| compound | symmetry | system | functional | remark | energy of substitution [eV] |
|---|---|---|---|---|---|
| Mg₄Pd₂Sn₅ | P2/m | substitutional Sb impurity at the Sn site (Sb_Sn) (site 2 of 3), 1 in 15 | DFT-HSE06 | doubtful | 0.0 |
| TaWSi₄ | C2/m | substitutional Bi impurity at the Si site (Bi_Si) (next to 5 Si, 4 Ta and 1 W), 1 in 24 | r²SCAN+SOC | - | 3.6 |
| CrN | I4/mmm | Ti substituting for Cr, 1 in 16 | DFT-HSE06 | doubtful: it includes the strain energy of another functional's geometry | -1.7 |
| stannite Cu2CdGeSe4 | I-42m | Ga substituting for Ge, 1 in 4 | DFT (LDA) | doubtful: it includes the strain energy of another functional's geometry | -0.7 |
| Au6CuInSn8 | P-3m1 | Al substituting for Sn (site 2 of 4), 1 in 24 | BLYP | doubtful: it includes the strain energy of another functional's geometry | -0.7 |
| Au₄InSn₂ | Pbam | substitutional Pt impurity at the Au site (Pt_Au) (next to 2 Au, 2 In and 3 Sn), 1 in 16 | AM05 | doubtful: it includes the strain energy of another functional's geometry | -0.4 |
| ordered Ga₀.₅Al₀.₅P₀.₈₇₅As₀.₁₂₅ | Cm | substitutional Si impurity at the P site (Si_P) (site 6 of 7), 1 in 21 | DFT-r2SCAN | - | 2.7 |
| CuAu-type NbIr | - | substitutional Zr impurity at the Ir site (Zr_Ir), 1 in 16 | DFT-r2SCAN | - | 1.4 |